With PBEsol+D3, we obtain for SnGeTe3S (P1) a volume of 30.5 Å^3/atom.
Calculations on a (001)-oriented surface of Ba2VO4 (I4/mmm) (13.3 Å film) with MS0 yield an E_vac − E_CBM of 0.62 eV.
Calculations on Sr11Ca (P4/mmm) with DFT-r2SCAN yield an average DOS within approximately ±0.4 eV of the Fermi level of 1.199 states/eV per atom.
Calculations on a (001)-oriented surface of Rh2B (Pnnm) (9.4 Å film) with DFT-HSE06 yield a computed bandgap energy of 0.00 eV.
With PBEsol+D3(BJ), we obtain for a (100)-oriented surface of Ba3Sn2 (P4_32_12) (13.1 Å film) a work function of 2.67 eV.
Calculations on the (100) surface of ScPtIn2 (I4/mmm) (6.7 Å film) with SevenNet-0 (machine-learned potential) yield a surface energy per unit area of 0.78 J m⁻².
With r2SCAN+D3(BJ), we obtain for a sheet of Pd2Te2SeS (P3m1) (3 layers) an average nearest-neighbor distance of 2.572 Å, a thickness d from the bottommost to the topmost atom of 27.26 Å and an average layer spacing d_avg of 9.824 Å.
With BEEF-vdW, we obtain for ScClI2 (C2/m) (remark: doubtful) a conduction-band effective mass of 1.63 m_e.
With PET-OMat-S (machine-learned potential), we obtain for Ge substituting for Al (site 2 of 2) in Co4GaAl3 (Pmmm) (1 in 12) an energy of substitution of 0.99 eV.
With DFT-HSE06, we obtain for tin substituting for germanium (Sn(Ge)) in Pt2PdGe (Fmmm) (1 in 8) an average DOS within approximately ±0.4 eV of the Fermi level of 0.206 states/eV per atom.
Calculations on zirconium substituting for titanium (Zr(Ti)) in TiCu2Al (Fm-3m) (1 in 8) with HSE12s yield an average DOS within approximately ±0.4 eV of the Fermi level of 0.333 states/eV per atom.
Calculations on indium substituting for bismuth (In(Bi)) in NiBiTe (P3m1) (1 in 9) with DFT-PBEsol yield an average DOS within approximately ±0.4 eV of the Fermi level of 0.471 states/eV per atom.